Calculated properties

At the HSE06 level, tetragonal In$_{7}$Ir$_{2}$Ca (100) (space group I4/mmm) (4.6 Å film) (remark: doubtful: it includes the strain energy of another functional's geometry) shows a surface energy of 0.9 J/m2.